Computed values

| Formula | Case | Theory | Remark | d_min(La–X), X = any neighbouring atom [angstrom] |
|---|---|---|---|---|
| interstitial La in a-SiCN:H with 21 at.% H | charge +2, mean over cells' lowest sites | r²SCAN | this method missed its lab check; the glass is a bond-switching model; the guest binds to a flaw of the glass in some cells; charge or spin leaves the guest in some cells | 2.29 |
| La atom dissolved interstitially in amorphous Zn₂SiO₄ | charge +3, mean over cells' lowest sites | r²SCAN | this method missed its lab check; a learned potential made the glass | 2.36 |